Simulation summary

compound; method; remark; result
amorphous bismuth aluminum silicon oxide (Bi0.69Al0.21Si0.1O1.55); r2SCAN+rVV10; "a learned potential made the glass; this method failed its lab check; its conductivities tend to be low"; Allen-Feldman thermal conductivity (600 K) 0.573 W/(m K)
amorphous yttrium scandium zirconium hafnium oxide (Y0.63Sc0.21Zr0.09Hf0.07O1.58); r2SCAN+rVV10; "a learned potential made the glass; this method failed its lab check; its conductivities tend to be low"; Allen-Feldman thermal conductivity (600 K) 1.07 W/(m K)
a-In2ZnO4; r2SCAN+rVV10; "a learned potential made the glass; this method failed its lab check; its conductivities tend to be low"; "Allen-Feldman thermal conductivity (100 K) 0.454 W/(m K); Allen-Feldman thermal conductivity (150 K) 0.591 W/(m K); Allen-Feldman thermal conductivity (200 K) 0.685 W/(m K); Allen-Feldman thermal conductivity (250 K) 0.748 W/(m K); Allen-Feldman thermal conductivity (400 K) 0.842 W/(m K); Allen-Feldman thermal conductivity (500 K) 0.869 W/(m K)"
amorphous zinc tungsten germanium oxide (Zn0.67W0.2Ge0.13O1.53); r2SCAN+rVV10; "a learned potential made the glass; this method failed its lab check; its conductivities tend to be low"; Allen-Feldman thermal conductivity (600 K) 0.689 W/(m K)
amorphous Zr57Ba33Ti10 oxide; r2SCAN+rVV10; "a learned potential made the glass; this method failed its lab check; its conductivities tend to be low"; Allen-Feldman thermal conductivity (600 K) 0.768 W/(m K)
amorphous zirconium hafnium titanium lanthanum oxide (Zr0.39Hf0.35Ti0.17La0.09O1.955); r2SCAN+rVV10; "a learned potential made the glass; this method failed its lab check; its conductivities tend to be low"; Allen-Feldman thermal conductivity (600 K) 1.05 W/(m K)
a-Al39.7Si4.9O27.7N27.7; r2SCAN+rVV10; "a learned potential made the glass; this method failed its lab check; its conductivities tend to be low"; "Allen-Feldman thermal conductivity (100 K) 0.552 W/(m K); Allen-Feldman thermal conductivity (150 K) 0.899 W/(m K); Allen-Feldman thermal conductivity (200 K) 1.17 W/(m K); Allen-Feldman thermal conductivity (250 K) 1.37 W/(m K); Allen-Feldman thermal conductivity (400 K) 1.70 W/(m K); Allen-Feldman thermal conductivity (500 K) 1.81 W/(m K)"
a-Te-Ge-Si (27 at.% Ge and 20 at.% Si, balance Te); r2SCAN+rVV10; "a learned potential made the glass; this method failed its lab check; its conductivities tend to be low"; "Allen-Feldman thermal conductivity (100 K) 0.128 W/(m K); Allen-Feldman thermal conductivity (150 K) 0.134 W/(m K); Allen-Feldman thermal conductivity (200 K) 0.136 W/(m K); Allen-Feldman thermal conductivity (250 K) 0.137 W/(m K); Allen-Feldman thermal conductivity (400 K) 0.139 W/(m K); Allen-Feldman thermal conductivity (500 K) 0.139 W/(m K)"
a-Hf23.6La9.5Zr5O42.7N19.2; r2SCAN+rVV10; "a learned potential made the glass; this method failed its lab check; its conductivities tend to be low"; "Allen-Feldman thermal conductivity (100 K) 0.402 W/(m K); Allen-Feldman thermal conductivity (150 K) 0.539 W/(m K); Allen-Feldman thermal conductivity (200 K) 0.640 W/(m K); Allen-Feldman thermal conductivity (250 K) 0.712 W/(m K); Allen-Feldman thermal conductivity (400 K) 0.826 W/(m K); Allen-Feldman thermal conductivity (500 K) 0.861 W/(m K)"
a-Te-S-As (27 at.% S and 20 at.% As, balance Te); r2SCAN+rVV10; "a learned potential made the glass; this method failed its lab check; its conductivities tend to be low"; Allen-Feldman thermal conductivity (600 K) 0.140 W/(m K)
a-SiB1.207N1.241 (mass density 2.561 g cm⁻³); r2SCAN+rVV10; "a learned potential made the glass; this method failed its lab check; its conductivities tend to be low"; "Allen-Feldman thermal conductivity (100 K) 0.427 W/(m K); Allen-Feldman thermal conductivity (150 K) 0.667 W/(m K); Allen-Feldman thermal conductivity (200 K) 0.856 W/(m K); Allen-Feldman thermal conductivity (250 K) 1.00 W/(m K); Allen-Feldman thermal conductivity (400 K) 1.26 W/(m K); Allen-Feldman thermal conductivity (500 K) 1.36 W/(m K)"
a-Ge-Te-Se-Sb (22 at.% Te, 20 at.% Se and 19 at.% Sb, balance Ge); r2SCAN+rVV10; "a learned potential made the glass; this method failed its lab check; its conductivities tend to be low"; Allen-Feldman thermal conductivity (600 K) 0.172 W/(m K)
a-Te-As-S-Se (20 at.% As, 13 at.% S and 7 at.% Se, balance Te); r2SCAN+rVV10; "a learned potential made the glass; this method failed its lab check; its conductivities tend to be low"; Allen-Feldman thermal conductivity (600 K) 0.137 W/(m K)
a-ITZO (Sn:In:Zn = 65:21:14); r2SCAN+rVV10; "a learned potential made the glass; this method failed its lab check; its conductivities tend to be low"; "Allen-Feldman thermal conductivity (100 K) 0.433 W/(m K); Allen-Feldman thermal conductivity (150 K) 0.575 W/(m K); Allen-Feldman thermal conductivity (200 K) 0.674 W/(m K); Allen-Feldman thermal conductivity (250 K) 0.744 W/(m K); Allen-Feldman thermal conductivity (400 K) 0.853 W/(m K); Allen-Feldman thermal conductivity (500 K) 0.886 W/(m K)"
amorphous silicon boron phosphorus oxide (Si0.44B0.37P0.19O1.91); r2SCAN+rVV10; "a learned potential made the glass; this method failed its lab check; its conductivities tend to be low"; Allen-Feldman thermal conductivity (600 K) 0.851 W/(m K)
a-Se-Si-As (32 at.% Si and 24 at.% As, balance Se); r2SCAN+rVV10; "a learned potential made the glass; this method failed its lab check; its conductivities tend to be low"; Allen-Feldman thermal conductivity (600 K) 0.170 W/(m K)